{"formula": "HfSe3", "sg": "P21/m", "xc": "HSE06+D3(BJ)", "computed band gap E_g [eV]": 0.6, "measured": "optical gap = 1.02 eV (ZrSe3 type, diffuse reflectance spectroscopy)"}